First-principles data

With r2SCAN, we obtain for Fe₅Ni₃B₂ glass (remark: a learned potential made the glass) a dens. of 7.704 g/cm^3, an average coordination number of 12.1, an average nearest-neighbor bond length of 2.444 Å and a ΔEf of -0.00509 eV per atom.
Calculations on amorphous Si-Ge-Te (33 at.% Ge and 30 at.% Te, balance Si) with r2SCAN with HSE06's shift (remark: a learned potential made the glass; this method failed a lab check: Tauc gap, between like materials) yield a theoretical Tauc gap of 0.688 eV.
Calculations on amorphous Hf-Ti-Si-O (cation ratio Hf:Ti:Si = 56:23:21) with r2SCAN with HSE06's shift (remark: a learned potential made the glass) yield a theoretical Tauc gap of 4.28 eV and a refractive index at 633 nm of 2.028.
Calculations on amorphous La56Sr19Zr17Ti8 oxide with r2SCAN (remark: a learned potential made the glass) yield a zero-frequency dielectric constant of 24.5.
Calculations on amorphous Te-Ge-Se (33 at.% Ge and 29 at.% Se, balance Te) with r2SCAN (remark: a learned potential made the glass) yield a zero-frequency dielectric constant of 16.1.
With r2SCAN with HSE06's shift, we obtain for amorphous Ge33Se34Te33 (remark: a learned potential made the glass) a refractive index at 1550 nm of 3.297.
With r2SCAN, we obtain for amorphous hafnium titanium tantalum oxide (Hf₀.₅₇Ti₀.₃₈Ta₀.₀₅O₂.₀₂₅) (remark: a learned potential made the glass) a zero-frequency dielectric constant of 23.9.
Calculations on amorphous Si27Al21Te52 oxide with r2SCAN+rVV10 (remark: a learned potential made the glass) yield a dens. of 4.204 g/cm^3, a Young's modulus E of 51.2 GPa, a mean coordination of the cations of 4.00, an average nearest-neighbor bond length of 1.815 Å and a ΔEf of -1.99 eV per atom.
Calculations on amorphous Ta62Ge24Nb7Ti7 oxide with r2SCAN+rVV10 (remark: a learned potential made the glass) yield a dens. of 6.362 g/cm^3, a Young's modulus E of 91.1 GPa, a mean coordination of the cations of 5.26, an average nearest-neighbor bond length of 1.912 Å and a ΔEf of -2.74 eV per atom.
With r2SCAN+rVV10, we obtain for amorphous Si₀.₃₁C₀.₄₂₅N₀.₂₆₄:H (13 at.% H, 2.996 g/cm3) (remark: a learned potential made the glass) a Young's modulus E of 313 GPa, an average coordination number of 3.63, an average nearest-neighbor bond length of 1.705 Å, a ΔEf of -0.207 eV per atom and a pressure (−Tr(σ)/3) of 10 GPa.
With r2SCAN, we obtain for amorphous yttrium aluminum tantalum oxide (Y₀.₄₈Al₀.₂₆Ta₀.₂₆O₁.₇₆) (remark: a learned potential made the glass) a zero-frequency dielectric constant of 16.5.
With r2SCAN, we obtain for amorphous Hf-Ti-Si-O (cation ratio Hf:Ti:Si = 70:23:7) (remark: a learned potential made the glass) a zero-frequency dielectric constant of 19.8.
Calculations on amorphous indium aluminum silicon tin oxide (In₀.₆₈Al₀.₂Si₀.₀₆Sn₀.₀₆O₁.₅₆) with r2SCAN with HSE06's shift (remark: a learned potential made the glass) yield a refractive index at 633 nm of 1.992.
Calculations on amorphous S-Se-Ge-As (23 at.% Se, 14 at.% Ge and 7 at.% As, balance S) with r2SCAN with HSE06's shift (remark: a learned potential made the glass) yield a refractive index at 1550 nm of 2.200.
Calculations on amorphous S-Se-Ga (36 at.% Se and 20 at.% Ga, balance S) with r2SCAN+rVV10 (remark: a learned potential made the glass) yield a dens. of 3.520 g/cm^3, a Young's modulus E of 19.0 GPa, an average coordination number of 2.55, an average nearest-neighbor bond length of 2.298 Å and a ΔEf of -0.248 eV per atom.
With r2SCAN, we obtain for amorphous aluminum boron zirconium oxide (Al₀.₇₁B₀.₂₂Zr₀.₀₇O₁.₅₃₅) (remark: a learned potential made the glass) a zero-frequency dielectric constant of 8.17.
With r2SCAN+rVV10, we obtain for amorphous Si₀.₃₅B₀.₅₇₅N₀.₀₇₅:H (20 at.% H, 1.614 g/cm3) (remark: a learned potential made the glass) a Young's modulus E of 63.9 GPa, an average coordination number of 4.83, an average nearest-neighbor bond length of 1.928 Å, a ΔEf of 0.0840 eV per atom and a pressure (−Tr(σ)/3) of -1.2 GPa.
Calculations on amorphous Ge16Se73Te11 with r2SCAN+rVV10 (remark: a learned potential made the glass) yield a dens. of 4.361 g/cm^3, a Young's modulus E of 13.9 GPa, an average coordination number of 2.35, an average nearest-neighbor bond length of 2.417 Å and a ΔEf of -0.0520 eV per atom.
With r2SCAN, we obtain for amorphous Fe-B-P (22 at.% B and 21 at.% P, balance Fe) (remark: a learned potential made the glass) a dens. of 6.389 g/cm^3, an average coordination number of 10.5, an average nearest-neighbor bond length of 2.395 Å and a ΔEf of -0.0628 eV per atom.
Calculations on amorphous Se-As-Sb (25 at.% As and 14 at.% Sb, balance Se) with r2SCAN+rVV10 (remark: a learned potential made the glass) yield a dens. of 4.666 g/cm^3, a Young's modulus E of 15.7 GPa, an average coordination number of 2.44, an average nearest-neighbor bond length of 2.499 Å and a ΔEf of -0.0851 eV per atom.
Calculations on amorphous In73Ge27 oxide with r2SCAN+rVV10 (remark: a learned potential made the glass) yield a dens. of 6.233 g/cm^3, a Young's modulus E of 107 GPa, a mean coordination of the cations of 5.36, an average nearest-neighbor bond length of 2.079 Å and a ΔEf of -1.79 eV per atom.
Calculations on amorphous Ge-Te-As-Sb (31 at.% Te, 14 at.% As and 8 at.% Sb, balance Ge) with r2SCAN (remark: a learned potential made the glass) yield a zero-frequency dielectric constant of 29.0.
With r2SCAN, we obtain for amorphous Si-B-Al-Mg-O (cation ratio Si:B:Al:Mg = 77:10:8:5) (remark: a learned potential made the glass) a zero-frequency dielectric constant of 4.16.
With r2SCAN+rVV10, we obtain for amorphous HfYON (25.5 at.% Hf, 13.1 at.% Y, 43 at.% O and 18.4 at.% N) (remark: a learned potential made the glass) a dens. of 8.258 g/cm^3, a Young's modulus E of 140 GPa, a mean coordination of the cations of 5.99, an average nearest-neighbor bond length of 2.193 Å and a ΔEf of -3.13 eV per atom.
With r2SCAN, we obtain for amorphous tantalum hafnium lanthanum oxide (Ta₀.₆Hf₀.₂₂La₀.₁₈O₂.₂₁) (remark: a learned potential made the glass) a zero-frequency dielectric constant of 20.1.
With r2SCAN with HSE06's shift, we obtain for amorphous Ge19S46Te35 (remark: a learned potential made the glass; this method failed a lab check: Tauc gap, between like materials) a theoretical Tauc gap of 1.03 eV.
Calculations on amorphous Si38Sb30Te32 with r2SCAN+rVV10 (remark: a learned potential made the glass) yield a dens. of 4.753 g/cm^3, a Young's modulus E of 34.1 GPa, an average coordination number of 3.13, an average nearest-neighbor bond length of 2.614 Å and a ΔEf of 0.0979 eV per atom.
Calculations on amorphous Se-Sn (15 at.% Sn, balance Se) with r2SCAN with HSE06's shift (remark: a learned potential made the glass) yield a refractive index at 1550 nm of 2.697.
With r2SCAN, we obtain for Ni-Fe-B-Ga glass (25 at.% Fe, 20 at.% B and 7 at.% Ga, balance Ni) (remark: a learned potential made the glass) a dens. of 8.005 g/cm^3, an average coordination number of 11.9, an average nearest-neighbor bond length of 2.425 Å and a ΔEf of -0.0860 eV per atom.
With r2SCAN, we obtain for amorphous strontium titanium tantalum oxide (Sr₀.₄₉Ti₀.₄₄Ta₀.₀₇O₁.₅₄₅) (remark: a learned potential made the glass) a zero-frequency dielectric constant of 16.3.
Calculations on amorphous tantalum aluminum oxide (Ta₀.₆₄Al₀.₃₆O₂.₁₄) with r2SCAN with HSE06's shift (remark: a learned potential made the glass) yield a theoretical Tauc gap of 4.86 eV and a refractive index at 633 nm of 1.973.
With r2SCAN+rVV10, we obtain for amorphous titanium niobium silicon oxide (Ti₀.₅₁Nb₀.₃₂Si₀.₁₇O₂.₁₆) (remark: a learned potential made the glass) a dens. of 3.824 g/cm^3, a Young's modulus E of 90.8 GPa, a mean coordination of the cations of 5.23, an average nearest-neighbor bond length of 1.891 Å and a ΔEf of -3.06 eV per atom.